crystal	symmetry	theory	result	measured
LaPuO2Te	I4mm	DFT-r2SCAN	Nv at 300 K 8.7e+20 per cm³; spacing between the uppermost valence band and the next one of like spin 0.29 eV; splitting between the highest spin-up and highest spin-down valence states 1.08 eV	-
Ru2HfIn	Fm-3m, no. 225	DFT-r2SCAN	shear modulus μ 86.7 GPa; Young's modulus 227 GPa; Poisson ratio 0.31; mass per unit volume 12.4 g/cm³; bulk modulus under hydrostatic loading 199 GPa; A^U 0.13	-
V4Cr5Al	P4/mmm	DFT-r2SCAN	plasma energy ħω_p 4.40 eV; root mean square (RMS) electron velocity on the Fermi surface 3.51 ×10⁵ m/s; λ × ρ0 9.83 ×10⁻¹⁶ Ω m²; minimum unscreened plasma frequency 1.98 eV; largest intraband plasma frequency 5.20 eV; ρ × λ (best axis) 7.02 ×10⁻¹⁶ Ω m²	-
Y2NiAuC	P4/mmm, no. 123	DFT-r2SCAN	single-crystal elastic constant C11 205 GPa; single-crystal elastic constant C12 52.3 GPa; single-crystal elastic constant C13 71.4 GPa; single-crystal elastic constant C33 275 GPa; single-crystal elastic constant C44 39.6 GPa; single-crystal elastic constant C66 36.9 GPa	-
Au4Zn2In	Cmcm, no. 63	DFT-r2SCAN	real part ε1 of the complex permittivity for 633 nm light -24; ε2 at 633 nm 20	-
LaAg2PuO2Se2	P4mm	DFT-r2SCAN	in-plane (ab) hole effective mass 47 mₑ	-
MnZr(AsO4)2	I-4m2	r²SCAN+U	largest spin magnetic moment in an atom-centered sphere 4.31 μB	-
Y2Pd3ZnGa4	P-4m2, no. 115	DFT-r2SCAN	plasma energy ħω_p 5.16 eV; root mean square (RMS) electron velocity on the Fermi surface 5.76 ×10⁵ m/s; λ × ρ0 11.4 ×10⁻¹⁶ Ω m²; minimum unscreened plasma frequency 3.34 eV; largest intraband plasma frequency 5.86 eV; ρ × λ (best axis) 8.93 ×10⁻¹⁶ Ω m²	-
NpH4I5	P1, no. 1	r²SCAN+rVV10	in-plane hole effective mass 29 mₑ; effective hole mass for density of states calculations 7.8 mₑ; Nv at 300 K 5.4e+20 per cm³; spacing between the uppermost valence band and the next one of like spin 0.04 eV; splitting between the highest spin-up and highest spin-down valence states 0.09 eV	-
Ba3Ag9Ga2	Immm	DFT-r2SCAN	L* (CIELAB colour) 84; a* value 1; b* 0.00; CIE 1976 a,b chroma 1	-
Zr3CoNiCuAl3	P-6	DFT-r2SCAN	bulk modulus 139 GPa	-
simple cubic Sn	-	DFT-r2SCAN	bulk modulus 53 GPa	Sn (I41/amd): bulk modulus = 53 GPa